formula; symmetry; method; remark; energy of mixing from SnHg3S4 and SnZn3S4 in the P-43m structure [meV/atom]
SnZnHg2S4; P-42m; rev-vdW-DF2; doubtful: the cell and its end members may not have kept one structure; -5.593